Calculated properties

C3≡Si• dangling bond near the Al₂O₃/4H-SiC(0001) interface, 0.9 Å into the 4H-SiC from interface 1, the Si face, (0001), of 4H-SiC against Al2O3, total charge 0, reaction: Si• + H2 → Si-H + H | r2SCAN+rVV10 (remark: one path at one site in one model; the same calculation in HSE06 missed its lab check) | reaction energy from separated reactants to separated products: 0.87 eV
clean InN(0001̄)-(2×2) with In adatoms, reaction CH4(g) → CH3* + H* (dissociative adsorption; CH3 goes to the In adatom and H to the N rest atom) at an adatom and the nearest rest atom (bare In and bare N), 1.30 nm² simulation cell | HSE06-D3(BJ)//r2SCAN+rVV10 (remark: not checked against measurements) | adsorption energy before reaction (negative if bound): -0.26 eV | reaction energy (from the separated reactants to the product): -2.55 eV
F-43m AlP containing 3.8×10²⁰ cm⁻³ of S_P defects (1.56% of P sites), periodically doped with neutral impurities, r2SCAN cell parameters from before doping | r²SCAN (remark: not checked against measurements) | change from spin-orbit coupling in the Fermi level's depth in the band (undoped host with as many electrons in rigid bands): 0.000 eV
isolated Ta_ad on Ru(0001) (biaxial tension, ε = 1.5%) | transition-state theory on PBEsol with r2SCAN+rVV10's prefactor (remark: not checked against measurements) | rate per path of hopping in the easiest direction (25 °C): 2700 s⁻¹ | rate per path of hopping in the easiest direction (100 °C): 160000 s⁻¹ | rate per path of hopping in the easiest direction (250 °C): 1.8e+07 s⁻¹ | rate per path of hopping in the easiest direction (400 °C): 2.4e+08 s⁻¹
amorphous GaZnO_x (Ga/Zn = 1/5), O atom (neighbours Zn at 1.97 Å (which has 4 O), Zn at 2.03 Å (4 O), Zn at 2.03 Å (4 O), Zn at 2.12 Å (4 O); 2.58 Å from the defect) at interstitial H (charge -1; as H on metal; nearest metals Zn at 1.5 Å, Zn at 2.0 Å, Zn at 2.7 Å, Zn at 2.8 Å and Zn at 3.0 Å) | r²SCAN (remark: not checked against measurements; a learned potential made the glass; usually not the lowest form at this charge; without the cell's charged background, about 0.2 eV higher per unit of positive charge; with the core hole its sign may differ) | initial-state O 1s binding-energy shift (relative to its element's mean in the defect-free film): -0.41 eV | initial-state O 1s binding-energy shift (relative to the same atom without the defect): -0.79 eV
rhombohedral Pb₂ZrTiO₆ (space group R3m, no. 160), nickel atom occupying a titanium lattice site | G₀W₀@r2SCAN + r2SCAN relaxation energies (remark: less sure for a partly filled d or f shell; a charge may not be stable; the host's gap is unsure; not converged with the cell's size; not checked against measurements) | transition level above valence band (0/-1): 1.27 eV
amorphous GaZnO_x (Ga/Zn = 2/1), O atom (bonded to 2 Ga and 1 Zn; 3.15 Å from the defect) at an O vacancy holding one H (charge +1; as H on metal; the missing O was bonded to 2 Ga and 1 Zn; nearest metals Ga at 1.7 Å, Zn at 1.8 Å, Ga at 3.0 Å, Zn at 3.3 Å and Ga at 3.5 Å) | r²SCAN (remark: such values missed their lab check; a learned potential made the glass) | quadrupole coupling C_Q of ¹⁷O: 4.74 MHz | field-gradient asymmetry η: 0.52
TaN (WC-type), (112̄1) twin boundary, Cu on Ta site, one solute per 0.66 nm² of GB, occupying the Ta site that is most compressed | r²SCAN (remark: not checked against measurements) | segregation energy from a substitutional site in bulk TaN (negative if bound): 0.09 eV
4H-SiC (space group P63mc), Ga on Si's site next to Sc on Si's site, 4H polytype, charge -1, spin 1/2, on the hexagonal site of Si and the quasi-cubic site of Si, about Cs symmetry, nucleus: Si with 4 C at 1.83 to 1.88 Å, 1.83 Å from the atom with the most spin, mean of 2 alike | r2SCAN on HSE06 geometries (remark: the isotropic part lacks core polarization) | isotropic ²⁹Si hyperfine coupling a: 25.2 MHz | axial ²⁹Si hyperfine coupling b (A∥ = a + 2b): 0.61 MHz
zircon (ZrSiO₄), fluorine–hydrogen defect pair (F_O–Hᵢ), charge -1, spin 1/2, about C1 symmetry, nucleus: O with 1 Si at 1.61 Å and 2 Zr at 2.19 Å, 2.19 Å from the atom with the most spin, the higher in isotropic coupling's size of 2 such | r2SCAN on HSE06 geometries | net spin on the atom (in its Voronoi cell): 0.029 electrons
vapor-phase conversion of RhF₆ and Al(C₂H₅)₃ into Rh(C₂H₅)F₅ and Al(C₂H₅)₂F by exchange of ligands | ωB97X-D3(BJ) (remark: a species has a lower, rearranged form; a species is a high-lying quartet, not what would really form) | reaction entropy at 298 K and 1 bar: 46.7 J/(mol K) | zero-point contribution to the reaction enthalpy: -3.4 kJ/mol
CaMgSi₂O₆ in the amorphous state, reaction Ca-O + NH3 → Ca-NH2 + H-O of one molecule with one Ca-O bond, one typical bond of length 2.44 Å, attacked Ca linked to 5 O, leaving O linked to 1 Si, 1 Mg and 2 Ca making 90°, 95° and 123° with the bond | transition-state theory on r2SCAN+rVV10 (remark: not checked against measurements; a learned potential made the glass; other bonds change too; a higher saddle may lie on the way; no tunnelling or back reaction) | log10 of the prefactor in s⁻¹ (including the zero-point term, 25 °C): 14.7 | log10 of the prefactor in s⁻¹ (including the zero-point term, 400 °C): 13.6 | log10 of the prefactor in s⁻¹ (including the zero-point term, 900 °C): 13.2